Calculated properties

formula, symmetry, system, theory, remark, γ_surf [J m⁻²]
PdGdSb, P63mc, "(10-10) face, 11.8 Å film", HSE, doubtful: it includes the strain energy of another functional's geometry, 1.24
Ga3Ba2Si, P-6m2, "(11-20) face, 4.3 Å film", HSE, doubtful: it includes the strain energy of another functional's geometry, 0.72
CaIr2In7, I4/mmm, "(100) surface, 6.8 Å film", HSE, doubtful: it includes the strain energy of another functional's geometry, 0.89
AlBiO3, Pcca, "(001) face, 9.8 Å film", WC, doubtful: it includes the strain energy of another functional's geometry, 1.53
PuPd2Si2, I4/mmm, "(100) surface, 4.0 Å film", PBEsol+SOC, not the ground state, 1.68
Sc6In2N, Fm-3m, "(111) surface, 20.6 Å film", r²SCAN, -, 1.28
PbPo, Fm-3m, "(001) surface, 16.4 Å film", rVV10, doubtful: it includes the strain energy of another functional's geometry, 0.35
CrLaS3, Pnma, "(001) face, 6.5 Å film", r²SCAN, -, 0.87